First-principles data

BaPI [Cc] (-2.4% biaxial strain in the (100) plane) was studied in SevenNet-l3i5 (machine-learned potential) (remark: doubtful: it relaxed to a cell whose proportions differ from the given one's by over 8%), where its energy relative to the unstrained cell equals 3.564 meV/atom and its mean in-plane stress, positive in tension equals -0.628 GPa.

Fe3SO6 [R3] (at 15 GPa) was studied in GGA-PBEsol, where its volume equals 9.6 Å³ per atom.

B11 TiAg [P4/nmm] was studied in MACE-MPA-0 (machine-learned potential), where its lowest optical phonon at the zone centre (negative if imaginary) equals 85.10 cm⁻¹.

Within GGA-PBEsol, InGaAlN3 [Imm2] (remark: doubtful) is found to have a static dielectric constant of 11.0.

Within LDA, AlPb2VO6 [Amm2] is found to have a density of 8.727 g/cm³, a mean distance to the nearest neighbour of 1.950 Å, a lattice constant a of 7.527 Å, a lattice constant b of 5.429 Å, a lattice constant c of 5.478 Å and a mean distance from the Al site to its 6 nearest neighbours of 1.936 Å.

Li2LaPb [Fm-3m] was studied in GGA-PBEsol, where its elastic constant C44 equals 29.14 GPa, its Poisson's ratio (Hill average) equals 0.217, its longitudinal speed of sound in a polycrystal equals 3.474 km/s, its transverse speed of sound in a polycrystal equals 2.090 km/s and its elastic Debye temperature equals 245.4 K.

Within GGA-PBEsol, Ge2SiN4 [Cc] (uniaxially strained by -2% along [010]) is found to have an energy relative to the unstrained cell of 3.956 meV/atom and a uniaxial stress, positive in tension of -5.840 GPa.

cubic perovskite BaRuO3 was studied in GGA-PBE, where its spin polarisation near the Fermi level equals -6.03 %.

IrCo3GeSi3 [Pm] was studied in SevenNet-0 (machine-learned potential), where its volume equals 12.7 Å³ per atom.

When Si3N4 (amorphous) is measured, the electron mass is 0.5 m_e (film, approximate value). Within r²SCAN, γ-Si3N4 [Fd-3m] (+1.5% biaxial strain in the (001) plane, other dimensions held) is found to have a mean electron effective mass of 0.38 electron masses.

CoZnO2 [Cm] (ε_biax = -2.25% in the (001) plane) was studied in GGA-PBEsol, where its lattice constant a equals 5.346 Å, its lattice constant b equals 3.111 Å, its lattice constant c equals 5.647 Å, its density equals 5.818 g/cm³, its mean distance to the nearest neighbour equals 1.914 Å and its shortest distance from O to its first shell of neighbours equals 1.890 Å.

Within r²SCAN, ordered Sn0.25Ge0.75 [P-4m2] (+2% (110) biaxial strain, out-of-plane dimension fixed) is found to have a density of states within about 0.2 eV of the Fermi level of 0.038 states/eV per atom, an energy relative to the unstrained cell of 8.866 meV/atom and a mean in-plane stress, positive in tension of 2.651 GPa.